compound, symmetry, case, theory, volume [Å³ per atom]
TaRh, No. 123, -, BEEF-vdW, 16
zirconium pentatelluride (ZrTe₅), No. 63, +0.75% uniaxial strain along [001], PET-MAD-S 1.6+D3(BJ) (machine-learned potential), 33